{"formula": "Si(100)-(2×1) slab fully H-capped at the dimers, one H per dimer atom", "case": "etch step (*Si)SiCl3 + Cl2(g) → *SiCl + SiCl4(g) (Cl2 breaking the last Si-Si back bond; once the site has reacted with 2 HCl), 1.18 nm^2 surface supercell", "xc": "r²SCAN+rVV10", "ZPE correction to the adsorption energy before reaction [eV]": 0.02}
{"formula": "isolated neutral Mn–Lu diatomic system", "case": "b = 0 trajectory on the lowest electronic state found, as a function of relative translational energy", "xc": "scalar-relativistic PBE0", "remark": "not checked against measurements", "distance of closest approach at 1000 eV [Å]": 0.624, "distance of closest approach at 3000 eV [Å]": 0.4518}
{"formula": "a-In–Ga–Zn–O with cation ratio In:Ga:Zn = 1:1:2", "case": "In atom (bonded to 6 O at 2.10 to 2.30 Å), non-defective cell, melt-quench realization 1", "xc": "LAK on r²SCAN geometries", "remark": "such values missed their lab check, which had only other elements; a learned potential made the glass", "¹¹⁵In NQCC (C_Q) [MHz]": 171}
{"formula": "Ge(111), with one H on each top Ge atom", "case": "recoil ejection of GeH from the surface, kick along the outward normal to the group GeH as a whole, which has 3 Ge-Ge bonds to the surface and whose Ge lies 1.55 Å below the highest atom, 1.25 nm² cell at 0 K, one trajectory after a recoil of 7.214 eV", "xc": "r²SCAN molecular dynamics", "GeH kinetic energy perpendicular to the surface at 167.96 fs [eV]": 0.57}
{"formula": "ordered Hf0.5Zr0.5O2", "sg": "Pc", "case": "complex formed by Al replacing Zr and F replacing O, polar orthorhombic phase, alternating Hf/Zr (001) layers, charge state 0, O site coordinated by 2 Zr (2.04–2.16 Å) and 1 Hf (2.13 Å)", "xc": "DFT-r2SCAN", "q_Bader(O) for one atom 2.9 Å from the defect center (higher of 2 distinct values at this distance) [e]": -1.31, "atoms-in-molecules (AIM) charge of one hafnium atom 3.1 Å from the defect's center [e]": 2.66, "atoms-in-molecules (AIM) charge of one zirconium atom 3.2 Å from the defect's center [e]": 2.67, "atoms-in-molecules (AIM) charge of one oxygen atom 3.2 Å from the defect's center [e]": -1.31, "atoms-in-molecules (AIM) charge of one oxygen atom 3.3 Å from the defect's center [e]": -1.31, "atoms-in-molecules (AIM) charge of one oxygen atom 3.4 Å from the defect's center [e]": -1.34}
{"formula": "bare WC(0001), ending in W", "case": "reaction SiMe3(NMe2) → SiC4H12N* + CH3* (SiMe3(NMe2) = (dimethylamino)trimethylsilane), simulation cell cross-section 0.88 nm²", "xc": "optB88-vdW//r²SCAN+rVV10", "remark": "r2SCAN+rVV10 missed its lab check on barriers; a lower, reacted state exists", "reaction barrier from the adsorbed state [eV]": 0.75}
{"formula": "a-In–Ga–Zn–O with cation ratio In:Ga:Zn = 10:1:1", "case": "In atom (bonded to 4 O; to 5 O without the defect; 3.94 Å from the defect) at an O vacancy holding one H (charge -1; as H on metal; the missing O was bonded to 3 In; nearest metals In at 2.1 Å, In at 2.1 Å, In at 3.1 Å, In at 3.6 Å and Ga at 3.7 Å)", "xc": "DFT-r2SCAN", "remark": "such values missed their lab check, which had only other elements; a learned potential made the glass; it may ionize in a larger cell; metals trap two of the electrons, and in HSE06 such forms are almost never as stable as charge +1; includes a lasting rearrangement of the glass", "¹¹⁵In NQCC (C_Q) [MHz]": -167, "asymmetry parameter of the nuclear quadrupole interaction": 0.85}
{"formula": "a-In–Ga–Zn–O with cation ratio In:Ga:Zn = 3:1:1", "case": "O atom (bonded to 2 In and 1 Ga; to 3 In without the defect; 3.32 Å from the defect) at interstitial H (charge -1; as a hydroxyl; nearest metals Ga at 2.3 Å, In at 2.5 Å, In at 2.5 Å, In at 2.8 Å and Ga at 2.9 Å)", "xc": "DFT-r2SCAN", "remark": "not checked against measurements; a learned potential made the glass; it may ionize in a larger cell; metals trap two of the electrons, and in HSE06 such forms are almost never as stable as charge +1; includes a lasting rearrangement of the glass; without the cell's charged background, about 0.2 eV higher per unit of positive charge; with the core hole its sign may differ", "initial-state O 1s binding energy relative to the average for oxygen in the defect-free film [eV]": -0.22, "O 1s binding energy shift without final-state effects, relative to the same atom in the absence of the defect [eV]": 0.25}
{"formula": "bare TiN(100)", "case": "ordered monolayer of the phosphonic acid C18H39O3P (R-PO(OH)2 → RPO3* + H2, R = octadecyl), 4.48 molecules per nm², 2 per cell", "xc": "rev-vdW-DF2", "remark": "includes a rearrangement of the surface", "number of gauche defects in the chains [per cell]": 0, "average number of molecule–surface bonds [per molecule]": 3, "mean bonding distance between oxygen in the molecule and titanium in the surface [Å]": 1.97}
{"formula": "overall reaction Ta(CH3O)5(g) + 3 Al(CH3)3(g) = Al3Ta(s) + 5 CO(g) + 3 H2(g) + 9 CH4(g)", "xc": "ωB97M-V with measured sublimation enthalpies and rev-vdW-DF2's formation energy of the solid", "remark": "this method missed its lab check", "ΔH(298 K) of reaction [eV]": 2.55}
{"formula": "H interstitial near the interfaces of Hf0.5Zr0.5O2 on SiO2 on Si(001)", "case": "4.8 Å into the amorphous Hf0.5Zr0.5O2 from interface 2, the first interface of SiO2 with Hf0.5Zr0.5O2, bonded to 1 O at charge +1, bonded to 1 Hf + 2 Zr at charge -1, Fermi level at the VBM of Si, against H2 molecules", "xc": "DFT-r2SCAN", "remark": "one site in one model; the H stays a proton, with its electrons on the stack's own atoms; not checked against measurements", "E_f (q = 0) [eV]": 1.50}
{"formula": "tetragonal polymorph of HfO2 (P42/nmc) with tellurium replacing 6.25% of the host cations", "case": "cell and ions relaxed to zero stress, single Hf30Te2O64 SQS cell", "xc": "r²SCAN+rVV10", "remark": "the tetragonal cell is distorted, and is tetragonal only on average", "mean q_B(Te) [e]": 2.48, "mean q_B(Hf) [e]": 2.73, "mean q_B(O) [e]": -1.36}
{"formula": "Ir(111) with adsorbed Ir(CH2CCH2)", "xc": "rev-vdW-DF2", "shortest adsorbate-surface Ir-Ir bond length [Å]": 2.44, "d(C_ads–Ir_surf), shortest [Å]": 2.06, "d_max(Ir-C) within the adsorbate [Å]": 2.18, "C–H bond length in the adsorbate [Å]": 1.10, "longest intra-adsorbate C-C bond length [Å]": 1.50}
{"formula": "amorphous InGaZnO4", "case": "Ga atom (with a share of the trapped electrons; neighbours O at 1.84, 1.91 and 1.91 Å; nearest metal In at 2.64 Å; 1.71 Å from the defect) at an O vacancy holding one H (charge -1; as H on metal; the missing O was bonded to 1 In, 1 Ga and 1 Zn; nearest metals In at 1.6 Å, Ga at 1.7 Å, Zn at 2.5 Å, Zn at 2.7 Å and Ga at 3.7 Å)", "xc": "LAK ΔSCF on r²SCAN geometries", "remark": "not checked against measurements; a learned potential made the glass; metals trap two of the electrons, and in HSE06 such forms are almost never as stable as charge +1; without the cell's charged background, about 0.2 eV higher per unit of positive charge", "Ga 2p core-level binding energy shift relative to the Ga average in the defect-free film [eV]": -0.16}
{"formula": "tetragonal (P42/nmc) ZrO2 supercell with 12.5 Y atoms per 100 cation sites and 3.12 compensating vacancies per 100 O sites, with the dopants filling consecutive cation planes stacked along [001] of the polar phase", "case": "Zr28Y4O62 cell at its equilibrium lattice parameters", "xc": "DFT-PBEsol", "shortest cell edge in the pseudocubic setting [Å]": 5.115, "intermediate edge length of the pseudocubic cell [Å]": 5.129, "max(a_pc, b_pc, c_pc) [Å]": 5.135}
{"formula": "lone Cu adatom on the Ru-alloyed Ta(110) surface, with Ru in 25% of top-layer sites", "xc": "RPBE", "remark": "the same calculation in r2SCAN+rVV10 missed its lab check on metal adatoms; the added element's arrangement is assumed", "E_ad, free-atom reference (negative for exothermic adsorption) [eV]": -3.086}
{"formula": "isolated neutral Zn–Ir diatomic system", "case": "lowest unrestricted SCF solution located", "xc": "scalar-relativistic r²SCAN", "excess of α over β electrons at an interatomic distance of 0.35 Å": 1, "excess of α over β electrons at an interatomic distance of 0.4 Å": 1, "excess of α over β electrons at an interatomic distance of 0.45 Å": 1, "excess of α over β electrons at an interatomic distance of 0.5 Å": 1, "excess of α over β electrons at an interatomic distance of 0.6 Å": 1, "excess of α over β electrons at an interatomic distance of 0.7 Å": 1}
{"formula": "diniobium nitride", "sg": "P-31m", "case": "migration of the Ni interstitial", "xc": "RPBE on r²SCAN geometries", "remark": "not checked against measurements", "activation energy for migration within the (001) plane [eV]": 1.44, "barrier to long-range 3D migration [eV]": 2.41, "transition-state solution energy of Ni, highest saddle, vs. elemental bulk Ni [eV]": 4.59}
{"formula": "MgO", "sg": "Fm-3m", "case": "interstitial H, charge -1, no free-carrier scattering", "xc": "PBEsol (partly with r²SCAN force constants) + T-matrix and Boltzmann transport", "remark": "the same calculation in r2SCAN missed its lab check on dopants that give free carriers; the defect's scattering is probably a little low", "critical defect density n_c for a 10% loss of lattice thermal conductivity (LTC) at 300 K [cm⁻³]": 3e+19, "critical defect density n_c for a 50% loss of lattice thermal conductivity (LTC) at 300 K [cm⁻³]": 4.3e+20}
{"formula": "lone Ag adatom at an A-type step edge on the Ag(111) surface", "xc": "transition-state theory on PBEsol with r²SCAN+rVV10's prefactor", "remark": "the same calculation in r2SCAN+rVV10 missed its lab check on barriers; only a scale, as the barrier is under 3 kT", "intralayer hop rate per path on the terrace, 25 °C [s⁻¹]": 8.5e+10, "intralayer hop rate per path on the terrace, 100 °C [s⁻¹]": 1.5e+11, "intralayer hop rate per path on the terrace, 250 °C [s⁻¹]": 2.8e+11, "intralayer hop rate per path on the terrace, 400 °C [s⁻¹]": 3.9e+11}
{"formula": "wurtzite AlN with As replacing N at the 180° domain wall on (21-30)", "case": "kinked IDB*, kink spacing 2½ cells, migrating by kink motion, charge state 0, one defect per 82 Å² of wall", "xc": "r²SCAN+rVV10", "shortest bond length of As at its most favourable position at the domain wall [Å]": 2.23, "Bader charge of As at its most stable site at the domain wall [e]": -2.31, "smallest As bond length, lower-energy domain [Å]": 2.23, "As Bader charge in the more stable domain [e]": -2.31}
{"formula": "amorphous SiO2 with 4.1 OH per nm²", "case": "etch step (*O)3SiF + HF(g) + H2O(g) → (*O)2SiF2 + *OH + H2O(g) (HF breaking the Si-O back bond, with H2O as the proton's relay), at a site where one Si atom starts bonded to F at 1.58, O at 1.60, O at 1.61, O at 1.63 Å, 1.45 nm² cell", "xc": "r²SCAN+rVV10", "remark": "one patch of a glass that a learned potential made; one site of one small amorphous model; the reference surface relaxed to a lower form; the surface is metastable, as it has a lower form", "ν_imag of the transition state (lower bound) [1/cm]": 217}
{"formula": "Ag at the Σ13 symmetric tilt grain boundary of fcc Cu with boundary plane (320) and tilt axis [001]", "case": "Γ = 1/0.69 atoms/nm²", "xc": "DFT-r2SCAN", "remark": "this method missed its lab check", "E_seg,min (from a bulk Cu substitutional site, negative if bound) [eV]": -0.68}
{"formula": "Be-alloyed rock-salt MgO containing 4 Be in place of Mg per 16 formula units", "case": "single SQS, (111) film under 0% biaxial strain, space group P1", "xc": "r²SCAN+rVV10", "remark": "not checked against measurements; for one orientation of the dopants", "strain energy referenced to the fully relaxed, stress-free cell [meV per formula unit]": 0.0, "½(σ_11 + σ_22) in the film plane (positive when tensile) [GPa]": 0.0}
{"formula": "rutile TiO2", "case": "(001) film at -3% biaxial strain, space group P42/mnm", "xc": "r²SCAN+rVV10", "remark": "not checked against measurements", "average Ti–ligand bond length [Å]": 1.935, "minimum bond length around Ti [Å]": 1.912, "Ti effective coordination number": 6, "max. Ti displacement from ideal site [Å]": 0.00, "max. O displacement from ideal site [Å]": 0.01}
{"formula": "Ni(CO)2 on Al/Ni-terminated NiAl(110)", "xc": "rev-vdW-DF2", "Bader net charge Q_ads [e]": -0.64, "change in work function due to adsorption of one adsorbate per 0.94 nm² [eV]": 0.44, "highest harmonic vibrational frequency of the adsorbate [1/cm]": 2018}
{"formula": "second transition state in the aqueous cleavage of the Sn-O bond of Sn(OH)3-OSn(OH)2CH3 (a cluster model of a tin-oxo resist) by H2O2 (keeping its O-O bond)", "case": "3 further explicit waters, etchant at 1 mol/L, a path on which the metal first binds the new group; at this point: 2 H transfers", "xc": "ωB97M-V/SMD//B3LYP-D4", "Sn-O Wiberg bond order (bond to the leaving group)": 0.32, "net atomic charge of the tin centre from intrinsic atomic orbitals [e]": 1.92, "IAO charge on the leaving O [e]": -0.84}
{"formula": "RhCl(CO)2 on Al/Rh-terminated RhAl(110) with 11.9 preadsorbed H atoms/nm²", "case": "cell cross-section 1.01 nm^2", "xc": "rev-vdW-DF2", "d(Rh_ads–Al_surf), shortest [Å]": 2.49, "shortest adsorbate-surface Rh-Rh bond length [Å]": 2.81, "d(C_ads–Rh_surf), shortest [Å]": 2.02, "d(Cl_ads–Al_surf), shortest [Å]": 2.34, "d_max(Rh-C) within the adsorbate [Å]": 2.01, "d_max(C-O) within the adsorbate [Å]": 1.19}
{"formula": "4H-SiC", "sg": "P63mc", "case": "Fe on Si's site, on the 2b site with 4 C neighbours at a mean 1.89 Å", "xc": "DFT-HSE06", "remark": "this method missed its lab check on levels", "photoluminescence linewidth at 300 K for recombination of a conduction-band electron with the defect in charge state 0 [eV]": 0.38}
{"formula": "wurtzite-phase Al0.67Sc0.33N(0001) layer between two tungsten (110) contacts held at the same potential", "case": "8 cation planes thick, ordered alloy with zigzag chains of the rarer cation, bcc W strained to fit the film, abrupt single-domain model, at the interface that the polarization points toward", "xc": "r²SCAN+rVV10", "remark": "not checked against measurements", "2D density of N(film)···W(electrode) close contacts [per nm²]": 1.2, "minimum distance between N in the film and W in the electrode [Å]": 2.72, "interatomic distance averaged over N(film)···W(electrode) contacts [Å]": 2.72, "2D density of Al(film)···W(electrode) close contacts [per nm²]": 19.3, "minimum distance between Al in the film and W in the electrode [Å]": 2.76, "interatomic distance averaged over Al(film)···W(electrode) contacts [Å]": 3.04}
{"formula": "zinc oxide", "case": "complex formed by an O vacancy and the H interstitial, μ_tot(q = +3) = 0 μB, μ_tot(q = +2) = 1 μB, q = +2 in a metastable atomic configuration", "xc": "r²SCAN + one-dimensional multiphonon theory with HSE06 coupling", "remark": "one charge is never the lowest (negative U); the pair isn't bound at some charges; from an extrapolated curve; near or past the s-wave limit, so it only shows fast capture; such values missed their lab check badly, and real capture can be far faster", "electron trapping cross-section at 300 K, direct multiphonon mechanism, trap charge +3 before capture [cm²]": 5.7e-12}
{"formula": "bare (0001)-oriented ruthenium surface", "case": "N atom (bonded to C and N, and to Ru of the surface) of intact adsorbed 1,2,4-triazole, adsorption density 0.99 nm⁻²", "xc": "r²SCAN ΔSCF on r²SCAN+rVV10 geometries", "remark": "its lab check passed, but had no case like this", "E_B(N 1s) (E_F = 0, calibrated to one experimental line) [eV]": 398.87}